Simulation summary

Formula & Space group & Case & Functional & Remark & Isotropic ²⁹Si hyperfine parameter A_iso [MHz] & b(²⁹Si) (A∥ = a + 2b) [MHz] \\
\hline
4H-SiC & P63mc & B on C's site next to Si on C's site, 4H polytype, charge 0, spin 1/2, on the quasi-cubic site of C and the quasi-cubic site of C, about C1 symmetry, nucleus: Si with 2 C at 1.85 Å, 1 B at 1.92 Å and 1 Si at 2.19 Å, 1.92 Å from the atom with the most spin & HSE06 & the isotropic part lacks core polarization & -3.48 & -23.1 \\
diamond cubic Si & Fd-3m & Sb on Si's site next to Te on Si's site, charge 0, spin 1/2, about C3v symmetry, nucleus: Si with 4 Si at 2.36 Å, 4.46 Å from the atom with the most spin, mean of 3 alike & HSE06 & the cell is far too small for this state; the isotropic part lacks core polarization & -21.6 & 0.12 \\